DFT results

cubic dysprosium oxide, fluorine on the oxygen site
functional: hybrid DFT (HSE06)
remark: further charges may be stable
emission linewidth at room temperature for hole capture by the 0 charge state: 0.66 eV

ordered PbZr$_{0.75}$Ti$_{0.25}$O$_3$ (P1, no. 1), gadolinium on the lead site, site 1a at 0 0 0
functional: r2SCAN with HSE06 band edges
remark: further charges may be stable
emission linewidth at room temperature for hole capture by the 0 charge state: 0.61 eV

rosiaite-type calcium metaantimonate, oxygen vacancy
functional: r2SCAN with HSE06 band edges
luminescence band width at room temperature for capture of an electron by the defect with charge +2: 0.69 eV

MgSnN2 (Pna21), Co on Sn's site
functional: r2SCAN with HSE06 band edges
emission linewidth at room temperature for hole capture by the -1 charge state: 0.38 eV